{"compound": "SiO2(101) (α-cristobalite, 4.9 single silanols/nm²)", "system": "reaction O-Sn(iPr)(NMe2)2* + NH3 → O-Sn(iPr)(NH2)(NMe2)* + HNMe2 (co-reactant's ligand exchange; following O-H* + Sn(iPr)(NMe2)3 → O-Sn(iPr)(NMe2)2* + HNMe2; the grafted Sn is bonded to one O of the surface), 1.63 nm² cell", "method": "HSE06-D3(BJ)//r2SCAN+rVV10", "remark": "not checked against measurements", "adsorption energy before reaction (negative if bound) [eV]": -0.67, "reaction energy (from the separated reactants to the separated products) [eV]": 0.16, "reaction energy (from the separated reactants to the separated products, at the best site found) [eV]": -0.11, "reaction energy (from the separated reactants to the adsorbed products, before desorption) [eV]": -0.33, "desorption energy of the gaseous product [eV]": 0.49}
{"compound": "hexagonal wurtzite Al0.75Y0.25N(0001) slab between the Hf-terminated (111) surfaces of two HfN electrodes shorted together", "system": "8 cation planes thick, ordered alloy with zigzag chains of the rarer cation, rock-salt HfN strained to fit the film, abrupt single-domain model, at the interface that the polarization points away from", "method": "r2SCAN+rVV10", "remark": "not checked against measurements", "areal density of contacts from the film's Y to the electrode's Hf [per nm²]": 8.1, "shortest length of contacts from the film's Y to the electrode's Hf [Å]": 3.30, "mean length of contacts from the film's Y to the electrode's Hf [Å]": 3.33}